DFT results

| Formula | System | Theory | Remark | Dissolution energy of SiO2 (α-cristobalite) with formation of monoclinic HfO2 [eV per Si] | Vacuum-level step change ΔΔE_vac (doped minus undoped, dopant side minus opposite side) [eV] |
|---|---|---|---|---|---|
| unsupported 6-cation-layer Hf0.5Zr0.5O2 (001) slab cleaved from the antipolar Pbca phase | indexed on a 10.0 × 5.2 × 5.1 Å cell, Hf and Zr in alternate planes, bare, doped with 1 Si for Hf per 53 Å² cell, dopants in the outermost cation layer | r²SCAN+rVV10 | not checked against measurements | -0.368 | 0.16 |